Crystal & Space group & Case & Functional & Volume [Å³/atom] \\
\hline
SnAuPd$_{4}$ & C2/m & -0.75% uniaxial strain along [001] & SevenNet-0 (machine-learned potential) & 16.7 \\
SnGe$_{2}$C & R3m & - & HSEsol & 18.8 \\